Crystal	Symmetry	Method	Result
Dy2CuGe6	Amm2, #38	r²SCAN	mean Bader basin volume (Dy) 16.8 Å³; mean Bader basin volume (Cu) 13.9 Å³; mean Bader basin volume (Ge) 21.0 Å³
V4WS8	P6_3/mmc, #194	r²SCAN	mean Bader basin volume (W) 13.7 Å³; mean Bader basin volume (V) 9.3 Å³; mean Bader basin volume (S) 20.4 Å³